Calculated properties

## trigonal IrSn (space group P-3m1, no. 164), Sb_Sn, 1 of 18 replaced
rMS-RPBEl results
remark: doubtful: it includes the strain energy of another functional's geometry
ΔE_sub: -0.22 eV

## (1 0 0) tetragonal Mn2Ga5 surface (space group P4/mbm, no. 127), slab thickness = 4.3 Å
GGA-PBEsol results
mean distance to the closest neighbouring atom: 2.446 angstrom
slab thickness d between the centres of the outermost atoms: 4.201 angstrom
minimum interatomic distance: 2.443 angstrom